First-principles data

MnP-type RhSb, (001) slab, 9.5 Å thin film by HSE06 hybrid DFT (remark: doubtful: it includes the strain energy of another functional's geometry) => γ_surf 1.11 J/m2
Pd2Ga (space group P-1) by r2SCAN+D3(BJ) => N(E) within ~0.4 eV of EF 0.287 states/eV per atom